DFT results

Sn2Si2CGe3 (R3m) | DFT-PBEsol | unit cell dimension a 3.910 Å | lattice parameter c 38.90 Å | ρ_calc 5.063 g cm⁻³ | nearest-neighbor distance averaged over all atoms 2.299 Å | minimum first-shell coordination distance d_min of Ge 2.394 Å | d_max from Ge to its first coordination shell 2.634 Å